First-principles data

HSE06 hybrid DFT run on LaCoSi3 [I4mm] finished: theoretical VBM–CBM gap = 0.00 eV
r2SCAN meta-GGA run on (10-10) SnY2C surface [P63/mmc], 6.2 Å slab finished: mean NN distance = 2.546 Å, slab thickness between the outermost nuclei = 5.462 Å, min. internuclear distance = 2.350 Å
GGA-PBEsol run on Mo2TiSi2C5 [R3m], substitutional W impurity at the Ti site, 1 of 4 replaced finished: density of states within about 0.4 eV of the Fermi energy = 0.358 states/eV per atom
HSE06 hybrid DFT run on (10-10) TiLiRb2Cl6 surface [P-3m1], 18.1 Å slab finished: maximum spin magnetic moment on a single atom = 0.863 μ_B
r²SCAN+rVV10 run on PdFeTe2 [P-3m1] finished: density of states within about 0.2 eV of the Fermi energy = 0.614 states/eV per atom, average Fermi velocity = 5.248 10⁵ m/s, spin polarisation near the Fermi level = -22.29 %, maximum spin magnetic moment on a single atom = 3.071 μ_B
GGA-PBEsol run on (1 0 0) Fe3Mn2 surface [C2/m], 17.2 Å slab (remark: doubtful) finished: maximum spin magnetic moment on a single atom = 2.647 μ_B
MACE-MPA-0 (machine-learned potential) run on ZnNiCoGe [F-43m] finished: G_Hill = 37.93 GPa, Hill-averaged Young's modulus = 105.8 GPa, elastic constant C11 = 186.6 GPa, elastic constant C12 = 156.5 GPa, elastic constant C44 = 69.19 GPa, ν_VRH = 0.394
rVV10 run on CaCl2 [P42/mnm], substitutional In impurity at the Ca site, 1 of 8 replaced (remark: doubtful) finished: total magnetic moment per cell = 0.322 μ_B, maximum spin magnetic moment on a single atom = 0.130 μ_B
r2SCAN meta-GGA run on (11-20) ScYCS surface [P63mc], 5.3 Å slab finished: theoretical VBM–CBM gap = 0.58 eV
HSE06 hybrid DFT run on GaIn2AsSb2 [P-4m2], neutral Ga on the In site (site 1 of 2), 24-atom cell, μi = μi(pure element) (remark: doubtful: it includes the strain energy of another functional's geometry) finished: defect formation energy = 0.01 eV
r²SCAN-L run on CsCl-type AlNi, substitutional Hf impurity at the Ni site, 1 of 16 replaced (remark: doubtful: it includes the strain energy of another functional's geometry) finished: energy of substitution = 2.94 eV
GGA-PBEsol run on (0 0 1) AuLa2 surface [Pnma], 4.7 Å slab finished: density of states within about 0.2 eV of the Fermi energy = 1.788 states/eV per atom
HSE06 hybrid DFT run on (0 1 0) Pd3Pt4 surface [Immm], 9.8 Å slab finished: theoretical VBM–CBM gap = 0.00 eV
GFN1-xTB (tight binding) run on InB5P3As3 [Cm] (remark: doubtful: it relaxed to a cell whose proportions differ from the given one's by over 8%) finished: density of states within about 0.4 eV of the Fermi energy = 0.224 states/eV per atom
B1WC run on ZnS [P3m1], substitutional Si impurity at the S site (site 6 of 8), 1 of 24 replaced (remark: doubtful: the moment doesn't fit the electron count, so bands are partly filled on this k-mesh) finished: theoretical largest eigenvalue gap in the neighborhood of the Fermi level = 1.178 eV, theoretical energy gap between occupied and unoccupied states = 0.000 eV, total magnetic moment per cell = 1 μ_B, maximum spin magnetic moment on a single atom = 0.201 μ_B [experiment: undoped ZnS (β, F-43m): band gap = 3.6 eV (0 K)]
r²SCAN+SOC run on Ta4WMo [P4/mmm] finished: density of states within about 0.2 eV of the Fermi energy = 0.926 states/eV per atom
GGA-PBEsol run on TaAs [I41md], substitutional Sb impurity at the Ta site, 1 of 18 replaced finished: energy of substitution = 4.12 eV
GGA-PBEsol run on Au2EuGe2 [I4/mmm] finished: spin polarisation near the Fermi level = 73.16 %, maximum spin magnetic moment on a single atom = 6.772 μ_B
vdW-DF-cx run on AlGaScN3 [Cmc21], substitutional Mg impurity at the Sc site, 1 of 4 replaced (remark: doubtful: the moment doesn't fit the electron count, so bands are partly filled on this k-mesh) finished: total magnetic moment per cell = 0.771 μ_B, maximum spin magnetic moment on a single atom = 0.147 μ_B
GGA-PBEsol run on Co3TlInO8 [Cm] finished: atomic volume = 10.7 Å³ per atom
GGA-PBEsol run on RuLi5O4 [C2/m] finished: maximum spin magnetic moment on a single atom = 2.134 μ_B
TM run on (1 1 0) Ni3Cs2Te4 surface [Fmmm], 11.4 Å slab (remark: doubtful: it includes the strain energy of another functional's geometry) finished: surface energy = 0.63 J m⁻²
GGA-PBEsol run on (1 0 0) MgBaO2 surface [P4/nmm], 7.8 Å slab finished: electron affinity χ = 1.30 eV
SevenNet-l3i5 (machine-learned potential) run on In3GaCo3 [R-3m] finished: atomic volume = 16.4 Å³ per atom
GGA-PBEsol run on Sn2SrBa3O8 [Amm2] (remark: doubtful) finished: directionally averaged hole effective mass (harmonic mean) = 1.414 m_0
r2SCAN meta-GGA run on La2SbTe3 [P4/nmm], substitutional P impurity at the Te site (site 1 of 3), with 8.33% phosphorus finished: lattice constant a = 4.441 Å, c-axis lattice parameter = 19.09 Å, lattice volume change on a per-atom basis = -1.910 %
GGA-PBEsol run on (10-10) CoW surface [R-3m], 5.4 Å slab finished: surface energy = 2.90 J m⁻²
GGA-PBEsol run on Hf5ScN5 [P-1] finished: density of states within about 0.4 eV of the Fermi energy = 0.317 states/eV per atom
vdW-DF-cx run on PdNi2Si4 [R-3m], (10-11) surface, 12.6 Å film (remark: doubtful: it includes the strain energy of another functional's geometry) finished: surface energy = 1.81 J m⁻²
optPBE-vdW run on Au3AgZn4 [R-3m] (remark: doubtful: it includes the strain energy of another functional's geometry) finished: formation enthalpy = -0.15 eV per atom
DFT-LDA run on V4AlC2P [P-6m2], (11-20) surface, 4.4 Å film finished: theoretical VBM–CBM gap = 0.00 eV
r2SCAN meta-GGA run on (0001) Sn4Ni2Pd surface [R-3m], 8.9 Å slab finished: surface energy = 0.91 J m⁻²